DFT results

At the r²SCAN+U level, trigonal NiPt2O6 (P-31m, No. 162) shows an interband ε_2 at 0.5 eV of 19, an interband ε_2 at 0.75 eV of 19, an interband ε_2 at 1 eV of 7.9, an interband ε_2 at 1.25 eV of 1.6, an interband ε_2 at 1.5 eV of 1.1 and an interband ε_2 at 2 eV of 2.6.

According to r²SCAN+U+rVV10, triclinic K2NiI4 (P-1, No. 2) has an occupation n_3p per K atom of 6.0, a normalized first moment of the occupied K 3p projected density of states about the VBM of -12.81 eV, an occupation n_3d per Ni atom of 8.4, a normalized first moment of the occupied Ni 3d projected density of states about the VBM of -3.75 eV, an occupation n_5p per I atom of 5.6 and a normalized first moment of the occupied I 5p projected density of states about the VBM of -1.19 eV.

According to r2SCAN meta-GGA, tetragonal Rb2AlF5 (P4/mmm, No. 123) has an energy above the ground-state hull of 0.0 meV/atom, a cohesive energy of 4.70 eV per atom and a theoretical density of 3.37 g/cm³.

According to r2SCAN meta-GGA, Nb6GaC4 (Cmcm) has an average Bader volume per Nb atom of 12.9 Å³, an average Bader volume per Ga atom of 18.7 Å³ and an average Bader volume per C atom of 11.7 Å³.

According to r2SCAN meta-GGA, tetragonal La2Pd3AgSi4 (P-4m2, No. 115) has an interband ε_2 at 0.5 eV of 48, an interband ε_2 at 0.75 eV of 32, an interband ε_2 at 1 eV of 24, an interband ε_2 at 1.25 eV of 22, an interband ε_2 at 1.5 eV of 16 and an interband ε_2 at 2 eV of 14.

At the r2SCAN meta-GGA level, orthorhombic Hf4O (Fdd2, No. 43) shows an interband ε_2 at 3 eV of 15 and an interband ε_2 at 5 eV of 7.1.

At the r2SCAN meta-GGA level, tetragonal Cr3Pd12In (P4/mmm, No. 123) shows a calculated band gap of 0.0 eV.

At the r²SCAN+U level, tetragonal Rb4YNp3O12 (I4/mmm, No. 139) shows an average volume per atom of 16 A^3/atom.

According to r²SCAN+rVV10, tetragonal CsMg4BiSb2 (P4/mmm, No. 123) has an average volume per atom of 32 A^3/atom.

At the r²SCAN+rVV10 level, triclinic LiGeTe2 (P-1, No. 2) shows a compression modulus of 22 GPa.

At the r2SCAN meta-GGA level, orthorhombic La3Sc2Mg3 (Immm, No. 71) shows a magnetization M of 0.0 Bohr magnetons per atom.

According to r2SCAN meta-GGA, monoclinic Ba2CrPaS6 (P21/c, No. 14) has a valence-band separation E_v1 − E_v2 within the VBM spin channel of 0.00 eV.

At the r²SCAN+rVV10 shifted to the HSE06 gap level, triclinic C12H13Br2N3Pd (P-1, No. 2) shows a direct absorption edge (α = 1 μm⁻¹) of 3.91 eV, a calculated energy difference ΔE (absorption onset minus band gap) of 0.16 eV, a direct absorption edge (α = 10 μm⁻¹) of 4.15 eV, a 589 nm absorption coefficient due to k-conserving transitions of 0.00 per μm and an ideal solar cell efficiency η (thickness L = 0.5 μm, direct absorption) of 0.2 %.

At the r²SCAN + spin-orbit coupling level, triclinic AsTeSe2 (P1, No. 1) shows a valence-band spin-splitting energy of 37 meV, a spin splitting of the conduction band of 25 meV and a CB spin-splitting coefficient α of 0.30 eV Å.

At the r2SCAN meta-GGA level, monoclinic SrCaCu (C2/m, No. 12) shows an average Bader volume per Sr atom of 27.1 Å³, an average Bader volume per Ca atom of 30.5 Å³ and an average Bader volume per Cu atom of 42.8 Å³.

According to r2SCAN meta-GGA, Nb2BeB (Amm2) has a N(E_F) of 0.41 per eV per atom.

According to r2SCAN meta-GGA, Cu3Zn2Ga8 (P2/m) has a reflectance at 450 nm of 77 %, a reflectance at 550 nm of 78 %, a reflectance at 633 nm of 77 % and a reflectance at 650 nm of 77 %.

At the r2SCAN meta-GGA level, rhombohedral Ti3V3Ir2 (R32, No. 155) shows a bulk resistivity times mean free path along the axis where the product is largest of 20.4 ×10⁻¹⁶ Ω m².

According to r2SCAN meta-GGA, orthorhombic Y3NS2 (Immm, No. 71) has a bulk resistivity times mean free path along the axis where the product is largest of 21.0 ×10⁻¹⁶ Ω m².

At the r2SCAN meta-GGA level, Ca4SnS5 (I4/mmm) shows a band gap pressure coefficient of -56.4 meV/GPa, a calculated volume deformation potential of the band gap a_V of 3.42 eV, a calculated dE_g^dir/d ln V of 3.42 eV and a hydrostatic bulk modulus of 60.7 GPa.

According to r2SCAN meta-GGA, monoclinic Gd2WO6 (P2/c, No. 13) has a magnetization M of 0.0 Bohr magnetons per atom.

At the r2SCAN meta-GGA level, monoclinic Ba2CrUS6 (C2/m, No. 12) shows a valence-band separation E_v1 − E_v2 within the VBM spin channel of 0.02 eV.

According to r2SCAN meta-GGA, hexagonal ZrTi5Sn3 (P63/mcm, No. 193) has a formation energy of -0.4 eV per atom.

According to r2SCAN meta-GGA, tetragonal BaMg2GaGe (I4mm, No. 107) has a compression modulus of 45 GPa.

At the r2SCAN meta-GGA level, La2Ag5Zn5 (Pmmm) shows an average partial charge on lanthanum by Bader partitioning of 1.49 e, an average partial charge on silver by Bader partitioning of -0.51 e and an average partial charge on zinc by Bader partitioning of -0.09 e.

According to r²SCAN+rVV10, rhombohedral Ba2Ni2Ir (R-3m, No. 166) has a reflectance at 450 nm of 50 %, a reflectance at 550 nm of 46 %, a reflectance at 633 nm of 46 % and a reflectance at 650 nm of 47 %.

According to r2SCAN meta-GGA, orthorhombic PuTcB4 (Pbam, No. 55) has an average volume per atom of 10 A^3/atom.

According to r2SCAN meta-GGA, tetragonal La2Ir3PtSi4 (P-4m2, No. 115) has an unscreened Drude plasma frequency ħω_p of 3.92 eV, a lowest unscreened intraband plasma energy over electric-field directions of 1.97 eV, an energy of the lowest-lying plasmon of 16.34 eV, a plasmonic quality factor −ε_1/ε_2 at 633 nm of 0.34, an α_s (opaque sample) of 44 % and a daylight transmittance of a 10 nm film of 38 %.

At the r2SCAN meta-GGA level, orthorhombic Ca3Au4Ga4 (Immm, No. 71) shows an average Bader volume per Ca atom of 14.3 Å³, an average Bader volume per Au atom of 28.0 Å³ and an average Bader volume per Ga atom of 20.4 Å³.

At the r2SCAN meta-GGA level, tetragonal Ba2AlO3F (P4/nmm, No. 129) shows a compression modulus of 98 GPa.

At the r²SCAN+rVV10 level, C8H20Cl3NPd (C2/m) shows a H–C nearest-neighbor distance of 1.09 Å, a N–C nearest-neighbor distance of 1.51 Å and a Pd–Cl nearest-neighbor distance of 2.29 Å.

According to r2SCAN meta-GGA, orthorhombic Sr2ZnScO5 (Cmc21, No. 36) has an average partial charge on strontium by Bader partitioning of 1.58 e, an average partial charge on zinc by Bader partitioning of 1.30 e, an average partial charge on scandium by Bader partitioning of 2.06 e and an average partial charge on oxygen by Bader partitioning of -1.30 e.